Simulation summary

| compound | space group | system | theory | remark | result |
|---|---|---|---|---|---|
| InGaAs2 | I-42d | - | r2SCAN+rVV10 | - | shear modulus 37 GPa; Young's modulus 93 GPa |
| InSc2Ba3NaAs2O5 | No. 119 | light: sun, lifetime: 1, gap: HSE06, bands: semilocal | HSE06, with r2SCAN's spin-orbit correction | - | theoretical band gap in the cell 1.60 eV |
| AlAu5Cu2 | No. 55 | - | derived from r2SCAN and from the RPA on formation and cohesion (on r2SCAN's orbitals) | - | disagreement between the RPA's formation energy and the functional's 0.01 eV per atom |
| Zr2MgYSrN5(01-12) surface | No. 156 | - | DFT (r2SCAN) | may be polar | surface energy 1.26 J/m² |
| MoPdAg2 | P21/m | - | DFT (r2SCAN) | - | energy of formation -0.03 eV per atom |
| V14AlN15 | No. 166 | - | DFT (r2SCAN) | - | shear modulus 272.7 GPa; Young's modulus 649 GPa |
| Zr3GeO8 | I-42m | - | hybrid DFT (HSE06) | - | theoretical band gap 5.77 eV |
| Au3CuCs4Ge4S16 | No. 65 | - | DFT (r2SCAN) | - | bulk modulus 13 GPa |
| NbTa2O8 | No. 2 | - | DFT (r2SCAN) | - | energy of formation -2.79 eV per atom |
| AlBeAsTe | No. 31 | - | r2SCAN+rVV10 | - | density 4.38 g/cm³; energy above competing phases 16 meV/atom; cohesive energy 3.82 eV/atom |
| BaPdAl2O5 | Cmcm | - | PET-MAD, harmonic, on a structure that the potential relaxed and DFT didn't | - | lowest optical phonon at Γ (negative if imaginary) by a learned potential 47 cm⁻¹; highest phonon at Γ without the LO shift by a learned potential 855 cm⁻¹; lowest phonon among the waves that double the cell (negative if imaginary) by a learned potential 28 cm⁻¹; most imaginary phonon (negative, or 0 if there is none) by a learned potential 0 cm⁻¹; top of the phonon spectrum by a learned potential 864 cm⁻¹; mean phonon frequency by a learned potential 391 cm⁻¹ |
| NiTcSi2 | No. 129 | - | DFT (r2SCAN) | - | net moment 0.00 μB per atom |
| W4HfC5(01-12) surface | No. 166 | - | DFT (r2SCAN) | - | work function 4.23 eV |
| InErCs2Br6 | No. 87 | - | r2SCAN+rVV10 | - | density 4.56 g/cm³; energy above competing phases 16 meV/atom |
| NbLaS4 | No. 14 | - | r2SCAN+rVV10 | - | density 4.19 g/cm³; energy above competing phases 73 meV/atom; cohesive energy 5.52 eV/atom |
| Al4CoLa | No. 51 | - | DFT (r2SCAN) | - | net moment 0.00 μB per atom |